DFT results

[r²SCAN] BaSr2CaAg in #123: ε2^inter(3 eV) = 3.6, ε2^inter(5 eV) = 1.9
[r²SCAN] V6W5Ru in #71: ε2^inter(0.5 eV) = 72, ε2^inter(0.75 eV) = 41, ε2^inter(1 eV) = 39, ε2^inter(1.25 eV) = 35, ε2^inter(1.5 eV) = 31, ε2^inter(2 eV) = 27
[r²SCAN] Ba6PtAu5 in Cmmm: ε2^inter(3 eV) = 6.0, ε2^inter(5 eV) = 6.5
[r²SCAN] TaNb in P21/m: ε2^inter(0.5 eV) = 80, ε2^inter(0.75 eV) = 21, ε2^inter(1 eV) = 12, ε2^inter(1.25 eV) = 11, ε2^inter(1.5 eV) = 11, ε2^inter(2 eV) = 11
[r²SCAN] Rh3PtGa in #15: ε2^inter(3 eV) = 16, ε2^inter(5 eV) = 6.3
[r²SCAN] Sr4Ir2Ga3 in #12: ε2^inter(0.5 eV) = 41, ε2^inter(0.75 eV) = 31, ε2^inter(1 eV) = 35, ε2^inter(1.25 eV) = 24, ε2^inter(1.5 eV) = 17, ε2^inter(2 eV) = 11
[r²SCAN] Ni11As8 in #92: ε2^inter(3 eV) = 13, ε2^inter(5 eV) = 11
[r²SCAN] MgTa2B6 in P6/mmm: ε2^inter(3 eV) = 14, ε2^inter(5 eV) = 9.3
[r²SCAN] Ti4SiP in #124: ε2^inter(0.5 eV) = 62, ε2^inter(0.75 eV) = 38, ε2^inter(1 eV) = 35, ε2^inter(1.25 eV) = 30, ε2^inter(1.5 eV) = 28, ε2^inter(2 eV) = 22
[r²SCAN] SrNi4Sn6 in #121: ε2^inter(3 eV) = 15, ε2^inter(5 eV) = 6.9
[r²SCAN] Ba2In6Ge3 in #189: ε2^inter(3 eV) = 18, ε2^inter(5 eV) = 3.6
[r²SCAN] BaRuSi in #129: ε2^inter(3 eV) = 4.9, ε2^inter(5 eV) = 5.4